Computed values

Within v2-sregTM, the (010) surface of Sr3SSe2 in Immm (9.2 Å film) is found to have an EA of 2.1 eV.

A (010)-oriented film of AgInTiS3 (thickness: approx. 8 Å, indexing: ordered cell, substitution: Li for outermost In) was studied in HSE06 (remark: doubtful: this k-mesh is coarse for a metal), where its EA equals 4.0 eV.

Within LDA, LiCaCoH6(110) surface in F-43m, no. 216 (9.4 Å thick film) is found to have an EA of 3.3 eV.

Within r²SCAN, the (100) surface of CsTl2NbTe4 in I-42m (16.4 Å film) is found to have an EA of 3.9 eV.